We ran r2SCAN on Pt₂AuGa₂ [P4/mbm, No. 127] and found that its mean Bader charge (Pt) is -0.80 e, its mean Bader charge (Au) is -0.14 e and its mean Bader charge (Ga) is 0.87 e.
We ran r2SCAN on YRhIn₄ [Cmcm, No. 63] and found that its electrons per atom (filled shells, In 5p) is 2.0 and its band centre from the Fermi level (filled shells, In 5p) is -3.22 eV.
When Sr₂MgAl₃Ge₄ [P-4m2, No. 115] is calculated with r2SCAN, the formation energy is -0.39 eV/atom.
We ran r²SCAN+rVV10 on Sr₄Bi₂S [Cmce, No. 64] and found that its distance to the next valence band is 0.04 eV.
When Y₄Ni₃Ag [Pmm2, No. 25] is calculated with r2SCAN, the colour CIELAB (L*) is 80, the colour CIELAB (a*) is -1, the colour CIELAB (b*) is 3 and the colour CIELAB (C*) is 3.
We ran r2SCAN on La₄PdGa [C2/c, No. 15] and found that its interband ε2 (3 eV) is 9.0 and its interband ε2 (5 eV) is 6.1.
We ran r²SCAN+rVV10 on Cs₃NpSb₂Te₆ [C2/m, No. 12] and found that its magnetic moment is 0.00 μB/atom.
When TbNi₅Ge₃ [Pnma, No. 62] is calculated with r2SCAN, the electrons per atom (filled shells, Tb 5d) is 2.4, the band centre from the Fermi level (filled shells, Tb 5d) is -3.11 eV, the electrons per atom (filled shells, Ni 3d) is 8.9, the band centre from the Fermi level (filled shells, Ni 3d) is -2.11 eV, the electrons per atom (filled shells, Ge 4s) is 1.4 and the band centre from the Fermi level (filled shells, Ge 4s) is -9.61 eV.
We ran r2SCAN on Ba2PmBiO6 [C2/m] and found that its formation energy is -2.61 eV/atom.
When CsP7 [Pbcm] is calculated with r²SCAN+rVV10 shifted to the HSE06 gap, the refractive index at 589 nm (along a) is 2.71, the refractive index at 589 nm (along b) is 2.77 and the refractive index at 589 nm (along c) is 3.02.
When C₁₂H₁₈N₈O₆ [P-1, No. 2] is calculated with r²SCAN+rVV10, the distance to the next valence band is 0.00 eV.
We ran r2SCAN on RhSnAs [P21/c] and found that its interband ε2 (3 eV) is 19 and its interband ε2 (5 eV) is 8.5.
When Co₁₃Ir₂ [P-1, No. 2] is calculated with r2SCAN, the mean Bader basin volume (Co) is 10.7 Å³ and the mean Bader basin volume (Ir) is 16.5 Å³.
We ran r2SCAN on Co6ZnP4 [P-6m2] and found that its magnetic moment is 0.18 μB/atom.
When CePd₂Sn₂ [P2₁/m, No. 11] is calculated with r2SCAN, the nearest neighbours (Pd–Sn) is 2.60 Å and the nearest neighbours (Ce–Pd) is 3.27 Å.
When cubic double perovskite Sr₂MnWO₆ is calculated with r²SCAN + spin-orbit coupling, the magnetic anisotropy constant is -0.065 MJ/m³ and the magnetic anisotropy energy is -0.053 meV per magnetic atom.